Crystal  Space group  Theory  Shear modulus G [GPa]  Elastic modulus [GPa]
hexagonal ThPdAl  P-62m, no. 189  r2SCAN  42  112